Formula & Symmetry & Case & Theory & Computed band gap [eV] \\
\hline
Cd4STe3 & Cm & - & r2SCAN+SOC & 0.64 \\
Co2MnNiB2 & Fmm2 & +1.5% shear strain between [001] and [100] & DFT-r2SCAN & 0.00 \\
RbKO & P4$_2$/mmc, tetragonal & - & GW (G₀W₀@HSE06) & 3.26 \\
CdAsP & C2, monoclinic & - & PBE0 & 1.84 \\
Li3BrICl & Cc & +1.5% biaxial strain in the (100) plane & GW (G₀W₀@r2SCAN) & 7.02 \\
InAl$_2$B$_2$N$_5$ & Imm2, orthorhombic & - & DFT-HSE06 & 3.36 \\
MgCd3Te4 & I-42m & - & evGW@r2SCAN & 2.36 \\
HfSnO$_4$ & Pmmm, orthorhombic & - & DFT-HSE06 & 3.80 \\